{"compound": "Cl-adsorbed β-Si3N4(10-10) (3.0 atoms/nm² added to the pristine surface)", "system": "reaction 1/2 Cl2(g) → Cl(surface), cell area 1.32 nm²", "method": "r2SCAN+rVV10", "remark": "not checked against measurements; a rebuilt layer, which a real surface needn't reach", "average ΔE of reaction over the coverage range from zero to the present coverage [eV]": -3.20, "avg. reaction energy, initial coverage 1.5 nm⁻², final coverage as stated [eV]": -3.02}
{"compound": "hydroxylated monoclinic HfO2(001), with 7.6 bridging OH per nm², after replacing 3.8 OH per nm² by Cl", "system": "reaction OH(surface) + 1/2 Cl2(g) → Cl(surface) + 1/2 O2(g) + 1/2 H2(g), cell area 1.05 nm²", "method": "rev-vdW-DF2//r2SCAN+rVV10", "remark": "not checked against measurements", "average ΔE of reaction over the coverage range from zero to the present coverage [eV]": 1.57}
{"compound": "F-terminated MgO(111) (initial bridging fluorine coverage 13.1 nm⁻²) with 1.1 O per nm² exchanged for 2 F each", "system": "reaction O(surface) + F2(g) → 2 F(surface) + 1/2 O2(g), cell area 0.92 nm²", "method": "RPBE//r2SCAN+rVV10", "remark": "not checked against measurements; a rebuilt layer, which a real surface needn't reach", "average ΔE of reaction over the coverage range from zero to the present coverage [eV]": -3.52}
{"compound": "initially bare wurtzite ZnO(10-10), after adsorbing 6.0 H per nm²", "system": "reaction 1/2 H2(g) → H(surface), 1.34 nm² cell", "method": "RPBE//r2SCAN+rVV10", "remark": "not checked against measurements", "average ΔE of reaction over the coverage range from zero to the present coverage [eV]": -0.17, "avg. reaction energy, initial coverage 4.5 nm⁻², final coverage as stated [eV]": -0.19}
{"compound": "initially bare NiAl(110), after adsorbing 13.0 Br per nm²", "system": "reaction HBr(g) → Br(surface) + 1/2 H2(g), 0.92 nm² cell", "method": "rev-vdW-DF2//r2SCAN+rVV10", "remark": "r2SCAN+rVV10 missed its lab check; a rebuilt layer, which a real surface needn't reach", "average ΔE of reaction over the coverage range from zero to the present coverage [eV]": -1.04}
{"compound": "(2×1) Si(100) with H on every dimer atom, one each, after 3.4 nm⁻² of the H is displaced by Cl", "system": "reaction H(surface) + HCl(g) → Cl(surface) + H2(g), cell area 1.18 nm²", "method": "HSE06//r2SCAN+rVV10", "remark": "r2SCAN+rVV10 missed its lab check on metals", "average ΔE of reaction over the coverage range from zero to the present coverage [eV]": -0.64, "avg. reaction energy, initial coverage 1.7 nm⁻², final coverage as stated [eV]": -0.62}
{"compound": "HF adsorbed on clean Ge(100)-p(2×2) with tilted dimers, 6.3 molecules nm⁻²", "system": "reaction HF(g) → HF(surface, split or whole), cell area 1.28 nm²", "method": "rev-vdW-DF2//r2SCAN+rVV10", "remark": "r2SCAN+rVV10 missed its lab check on metals; a rebuilt layer, which a real surface needn't reach", "average ΔE of reaction over the coverage range from zero to the present coverage [eV]": -0.90, "avg. reaction energy, initial coverage 4.7 nm⁻², final coverage as stated [eV]": -0.44}
{"compound": "Si0.5Ge0.5(100)-(2×1), with one H on each dimer atom, after adsorbing 4.9 HCl per nm²", "system": "reaction HCl(g) → HCl(surface, split or whole), 1.23 nm² cell", "method": "RPBE//r2SCAN+rVV10", "remark": "r2SCAN+rVV10 missed its lab check on metals; a rebuilt layer, which a real surface needn't reach; one random arrangement of the alloy", "average ΔE of reaction over the coverage range from zero to the present coverage [eV]": -0.33, "avg. reaction energy, initial coverage 3.3 nm⁻², final coverage as stated [eV]": -0.26}
{"compound": "S-covered Al(111) at a coverage of 7.3 S atoms/nm², starting from the clean surface", "system": "reaction S(g) → S(surface), cell area 0.83 nm²", "method": "rev-vdW-DF2//r2SCAN+rVV10", "remark": "r2SCAN+rVV10 missed its lab check; a rebuilt layer, which a real surface needn't reach", "average ΔE of reaction over the coverage range from zero to the present coverage [eV]": -4.96}
{"compound": "HF/a-Al2O3 (coverage 7.2 nm⁻², clean starting surface)", "system": "reaction HF(g) → HF(surface, split or whole), cell area 1.11 nm²", "method": "HSE06//r2SCAN+rVV10", "remark": "not checked against measurements; a rebuilt layer, which a real surface needn't reach; one patch of a glass that a learned potential made", "average ΔE of reaction over the coverage range from zero to the present coverage [eV]": -1.46, "avg. reaction energy, initial coverage 5.4 nm⁻², final coverage as stated [eV]": -1.11}
{"compound": "Ir(111), with a quarter layer of O in fcc hollows (2×2), after adsorbing 3.9 Cl per nm²", "system": "reaction HCl(g) → Cl(surface) + 1/2 H2(g), 1.02 nm² cell", "method": "rev-vdW-DF2//r2SCAN+rVV10", "remark": "r2SCAN+rVV10 missed its lab check", "average ΔE of reaction over the coverage range from zero to the present coverage [eV]": -0.65}
{"compound": "initially bare Cu(110), after adsorbing 16.7 F per nm²", "system": "reaction HF(g) → F(surface) + 1/2 H2(g), 0.72 nm² cell", "method": "r2SCAN+rVV10", "remark": "this method missed its lab check; a rebuilt layer, which a real surface needn't reach", "average ΔE of reaction over the coverage range from zero to the present coverage [eV]": -0.21}